According to r2SCAN molecular dynamics, a recoiling W atom in WSe2 (2H polytype, bonded to 6 Se, 150-atom cell at 0 K, at r2SCAN+rVV10's lattice, kicked about 3° off the line of one of its bonds, away from that neighbour, 42° from pointing at a bonded neighbour, 47° from the c axis, on a line that passes 1.4 Å from the Se atom 3.9 Å ahead) has a maximum displacement of the primary knock-on atom after a recoil of 6.91 eV of 0.91 Å, a maximum displacement of the primary knock-on atom after a recoil of 11.9 eV of 1.80 Å, a maximum displacement of the primary knock-on atom after a recoil of 14.3 eV of 1.97 Å, a maximum displacement of the primary knock-on atom after a recoil of 17.2 eV of 2.17 Å, a maximum displacement of the primary knock-on atom after a recoil of 20.6 eV of 2.45 Å and a maximum displacement of the primary knock-on atom after a recoil of 22.6 eV of 2.72 Å.

According to r2SCAN molecular dynamics, the O PKA in Si2N2O (sinoite structure, axes c < b < a, PKA bonded to 2 Si, 200-atom supercell, 0 K, recoil about 3° off [100] and 18° from the nearest bond direction, impact parameter 0.5 Å to the Si atom 1.6 Å ahead) has a maximum displacement of the primary knock-on atom after a recoil of 11.9 eV of 1.22 Å, a maximum displacement of the primary knock-on atom after a recoil of 14.3 eV of 1.43 Å, a maximum displacement of the primary knock-on atom after a recoil of 17.2 eV of 1.64 Å, a maximum displacement of the primary knock-on atom after a recoil of 20.6 eV of 1.83 Å, a maximum displacement of the primary knock-on atom after a recoil of 24.8 eV of 1.94 Å and a maximum displacement of the primary knock-on atom after a recoil of 29.7 eV of 2.52 Å.